Simulation summary

Cd7HgO8 (space group #65) by SevenNet-l3i5+D3(BJ) (machine-learned potential) -> formation energy referenced to the Pnma phases of HgO and CdO 13.43 meV atom⁻¹